DFT results

SrIrPt (Imma, orthorhombic)
functional: DFT (r2SCAN)
formation energy: -0.64 eV/atom

Mg3Ru2PdSn3 (P-62m, hexagonal)
functional: DFT (r2SCAN)
formation energy: -0.25 eV/atom

GaSb2Te2Cl4 (P-1, triclinic)
functional: r2SCAN+rVV10
formation energy: -0.84 eV/atom

MgPt7Ge2Bi2 (I4/mmm, tetragonal)
functional: DFT (r2SCAN)
formation energy: -0.42 eV/atom

Co7O2(AsO6)(AsO4) (Imma)
functional: r2SCAN+U
formation energy: -1.39 eV/atom

Rh5Ga3 (Cmmm, orthorhombic)
functional: DFT (r2SCAN)
formation energy: -0.52 eV/atom

C4H2N3S2 (P-1, triclinic)
functional: r2SCAN+rVV10
formation energy: 0.26 eV/atom

Ca6Si2Bi (Immm)
functional: DFT (r2SCAN)
formation energy: -0.60 eV/atom

LaInGe (P3m1, trigonal)
functional: DFT (r2SCAN)
formation energy: -0.74 eV/atom

ordered ZrSb0.25As0.25P0.5 (P-6m2, hexagonal)
functional: DFT (r2SCAN)
formation energy: -1.39 eV/atom

BaIn2Ge2 (P-3m1, trigonal)
functional: DFT (r2SCAN)
formation energy: -0.45 eV/atom

Er4(Te4O10)(SO4)4 (P-1, triclinic)
functional: DFT (r2SCAN)
formation energy: -2.12 eV/atom

MnPd3Ge2 (Pnma, orthorhombic)
functional: DFT (r2SCAN)
formation energy: -0.47 eV/atom

Ba2MgAl7 (P-4m2)
functional: DFT (r2SCAN)
formation energy: -0.26 eV/atom

YAuAl (P-6m2, hexagonal)
functional: DFT (r2SCAN)
formation energy: -0.85 eV/atom

HfNbCAs (P63mc, hexagonal)
functional: DFT (r2SCAN)
formation energy: -0.95 eV/atom

Sc6RuSn2 (P-62m, hexagonal)
functional: DFT (r2SCAN)
formation energy: -0.59 eV/atom

Zr2Sn (Pnma, orthorhombic)
functional: DFT (r2SCAN)
formation energy: -0.53 eV/atom

Dy2PdGe6 (Cmce)
functional: DFT (r2SCAN)
formation energy: -0.62 eV/atom

KV2Br6 (C2/m)
functional: r2SCAN+U+rVV10
formation energy: -1.29 eV/atom

RhIr2Pt2 (C2/m, monoclinic)
functional: DFT (r2SCAN)
formation energy: 0.03 eV/atom

Li2PbHfF8 (I-4, tetragonal)
functional: DFT (r2SCAN)
formation energy: -3.42 eV/atom

PbZnCoF6 (P-31c, trigonal)
functional: r2SCAN+U
formation energy: -2.50 eV/atom

Na3Tm3ZrS8 (R-3m, rhombohedral)
functional: DFT (r2SCAN)
formation energy: -2.09 eV/atom

Y4Zn2S (C2/m, monoclinic)
functional: DFT (r2SCAN)
formation energy: -0.86 eV/atom

Zn2Ga3Al (Cmmm)
functional: DFT (r2SCAN)
formation energy: 0.14 eV/atom

wurtzite lanthanum nitride (P63mc, hexagonal)
functional: DFT (r2SCAN)
formation energy: -1.50 eV/atom
measured: LaN (Fm-3m): formation enthalpy = -1.57 eV/atom (298 K)

KCdSbTe3 (P21/m, monoclinic)
functional: r2SCAN+rVV10
formation energy: -0.57 eV/atom

Ti3Pt2Zn2 (Cmmm, orthorhombic)
functional: DFT (r2SCAN)
formation energy: -0.66 eV/atom

RaLa2MnS5 (I4/mcm)
functional: r2SCAN+rVV10
formation energy: -2.23 eV/atom

Mn2NiPtSb2 (R3m)
functional: DFT (r2SCAN)
formation energy: -0.48 eV/atom

La4NiGa12 (Im-3m, cubic)
functional: DFT (r2SCAN)
formation energy: -0.56 eV/atom